NaInO2 (sodium indate) (R-3m, No. 166) by PBE => atomic volume 12.9 Å^3/atom
CrMoN2 (P-3m1, No. 164), -2.25% biaxial strain in the (11-20) plane by RPBE (remark: doubtful) => calculated band-gap energy 0.00 eV
HfSSe, freestanding sheet by HSE06@PBE => calculated minimum direct band gap 2.624 eV
LaAlO3 (lanthanum aluminate) (I4/mcm, No. 140) by r2SCAN (remark: doubtful: it includes the strain energy of another functional's geometry) => energy relative to the R-3c phase -0.05 meV atom⁻¹
CdTiCl6, freestanding sheet, +2.4% biaxial strain in its plane by HSE06 => calculated minimum direct band gap 3.396 eV
Ag3In4 (I4/mmm, No. 139), +0.75% uniaxial strain along [001] by r2SCAN => DOS within ~0.2 eV of E_F 0.344 states/eV per atom, strain-induced change in total energy 0.112 meV atom⁻¹, uniaxial normal stress (compression negative) 0.134 GPa
Bi2O2Se (bismuth oxyselenide) (I4/mmm, No. 139) by PBE => calculated band-gap energy 0.39 eV
HfTi3O8 (P-4m2) by PBE => calculated band-gap energy 2.07 eV
HfS3 (hafnium trisulfide) (P21/m, No. 11), +3% biaxial strain in the (001) plane by PBE+D3(BJ) (remark: without LO-TO splitting) => maximum zone-center phonon frequency (no LO-TO splitting) 515 cm^-1; vs observed: unstrained HfS3 (P21/m): highest zone-centre phonon = 524 cm⁻¹ (298 K, Ag mode, Raman)
Cd4STe3 (Pmm2, No. 25), on the lattice of Hg4STe3 by SevenNet-l3i5 (machine-learned potential) => bulk elastic modulus 34 GPa
15R-silicon carbide by PBEsol => harmonic mean of the directional hole effective masses 0.616 mₑ; vs observed: SiC (α, hexagonal, P63mc): hole mass = 1 m_e
CdZnTe2 (R3m) by PET-OMat-S (machine-learned potential) => atomic volume 32.9 Å^3/atom